Task: estimate the RPBE result for the coincidence interface of W(110) with Al-terminated α-Al2O3(0001) (near-coincidence 11:4 cell, rotated through 7.1°, Al2O3 layer under 3% and -3.4% in-plane strain) (remark: the same calculation in r2SCAN missed its lab check; an idealized interface; the partner is strained, as a thick film wouldn't be).
Answer: work of adhesion, W_ad 0.99 J m-2 and ideal work of separation, with no transfer of interfacial atoms between the faces 1.72 J m-2

Task: estimate the RPBE result for the bcc Mo(110) / 3 atomic planes of O-terminated monoclinic MoO2(010) / bcc Mo(110) junction (lowest layer named first, shared in-plane supercell holding 12:3:12 surface cells, peak strain 2.8%, angle between close-packed rows across the lower interface 12°, across the upper 12°) (remark: the same calculation in r2SCAN missed its lab check; an idealized interface; a layer is distorted or partly rebuilt; a lower structure may exist).
Answer: work of adhesion per unit area of the upper Mo to the MoO2 2.26 J m-2

Q: What does RPBE give for the MnP-type NiSi(010) / 4 atomic planes of bcc Mo(110) / MnP-type NiSi(010) junction (lowest layer named first, shared in-plane supercell holding 3:13:3 surface cells, peak strain 3.3%, angle between close-packed rows across the lower interface 1°, across the upper 1°) (remark: the same calculation in r2SCAN missed its lab check; an idealized interface; a lower structure may exist)?
A: The work of adhesion W_ad between the Mo layer and the top NiSi layer is 3.34 J m-2.

Task: estimate the DFT-PBEsol result for the bcc Mo(110) / 4 atomic planes of fcc Rh(111) / bcc Mo(110) junction (lowest layer named first, shared in-plane supercell holding 5:6:5 surface cells, peak strain 2.8%, angle between close-packed rows across the lower interface 19°, across the upper 19°) (remark: the same calculation in r2SCAN missed its lab check; an idealized interface).
Answer: adhesion energy between the rhodium layer and the upper molybdenum 5.11 J m-2

Q: What does RPBE give for the rock-salt TaC(001) / bcc Mo(110) junction (bottom-up sequence, lattice matching 5:7 (surface cells), largest strain 0.6%, in-plane rotation of close-packed rows 9° per successive crystal) (remark: the same calculation in r2SCAN missed its lab check; an idealized interface)?
A: The work of adhesion (W_adh) between the lower TaC slab and the upper molybdenum slab is 2.69 J m-2.

Task: estimate the DFT-PBEsol result for the bcc Mo(110) / Ir2Si-terminated MnP-type IrSi(101) junction (listed bottom to top, 15:4 surface-cell match, strain ≤ 2.7%, close-packed rows parallel) (remark: the same calculation in r2SCAN missed its lab check; an idealized interface; a lower structure may exist).
Answer: work of adhesion between the lower Mo and the upper IrSi 4.38 J m-2

Task: estimate the DFT-PBEsol result for the C11b MoSi2(110) / 2 atomic planes of rock-salt TiN(001) / C11b MoSi2(110) junction (lowest layer named first, shared in-plane supercell holding 6:12:6 surface cells, peak strain 2.5%, angle between close-packed rows across the lower interface 3°, across the upper 3°) (remark: the same calculation in r2SCAN missed its lab check; an idealized interface).
Answer: work of adhesion between the TiN and the upper MoSi2 1.55 J m-2

Q: What does rev-vdW-DF2 give for the Al-terminated θ-CuAl2(110) / one sheet of graphene / Al-terminated θ-CuAl2(110) junction (ordered from the bottom up, 1:4:1 surface-cell coincidence, maximum strain 1.3%, close-packed rows of each crystal rotated from the preceding one's by 28° then 28°, zigzag rows for the 2D layer) (remark: the same calculation in r2SCAN missed its lab check; an idealized interface)?
A: The work of adhesion (between the graphene and the upper CuAl2) is 0.38 J/m².